Calculated properties

At the rev-vdW-DF2//r²SCAN+rVV10 level, the reaction PH3(g) → PH2* + H* (dissociative adsorption) at the two atoms of one dimer (bare Si and bare Si) on Cl/Si(001)-(2×1), Cl-covered everywhere but the reaction site (surface supercell of 2.36 nm²) (remark: not checked against measurements) shows an adsorption energy before reaction (negative if bound) of -1.36 eV and a reaction energy (from the separated reactants to the product) of -2.33 eV.